First-principles data

TaIr2Zn [Pmmm] by r²SCAN → spectral position of the reflectivity minimum 480 nm, reflectance at the dip minimum 50 %
Y3Pd12Ag [P4/mmm] by r²SCAN → spectral position of the reflectivity minimum 660 nm, reflectance at the dip minimum 43 %
SrPt3As [I4mm] by r²SCAN → spectral position of the reflectivity minimum 540 nm, reflectance at the dip minimum 46 %
Sr2ZnAs [Amm2] by r2SCAN+rVV10 → spectral position of the reflectivity minimum 420 nm, reflectance at the dip minimum 31 %
Ir2Te2BrCl [Pmm2] by r2SCAN+rVV10 → spectral position of the reflectivity minimum 480 nm, reflectance at the dip minimum 31 %
Sr2NiPtZn6 [Fm-3m] by r²SCAN → spectral position of the reflectivity minimum 540 nm, reflectance at the dip minimum 38 %
ScCoSi2 [Immm] by r²SCAN → spectral position of the reflectivity minimum 570 nm, reflectance at the dip minimum 43 %
ScMg6Ag [P4/mmm] by r²SCAN → spectral position of the reflectivity minimum 420 nm, reflectance at the dip minimum 68 %